{"compound": "pristine Ir(111)", "system": "surface Ir atom (bonded to H and 9 Ir, and to Ge of the adsorbate; 0.1 Å above the adsorbate-free surface's top heavy atom; one of 3 alike) beside reacted GeH4 (split into GeH (on Ir) and 3 × H (on Ir)), adsorbed at an areal density of 0.98/nm²", "method": "r²SCAN on r²SCAN+rVV10 geometries", "remark": "other products may be lower", "ground-state QTAIM charge of Ir [e]": -0.18, "Bader charge of Ir with the core hole (hole charge included) [e]": -0.31, "range of initial-state Ir 4f7/2 core-level shifts among like atoms (max − min) [eV]": 0.14}